compound & symmetry & functional & remark & energy relative to the composition-weighted average of CaZn2Al2 and CaZn2Sn2 in their I4/mmm forms [meV per atom] \\
\hline
Ca2Zn4AlSn3 & C222, No. 21 & SG4 & doubtful & 4.096 \\